We ran r²SCAN on rhombohedral KMgN3O6 (space group R3) (remark: without LO-TO splitting) and found that its highest zone-center phonon frequency is 1411 cm⁻¹.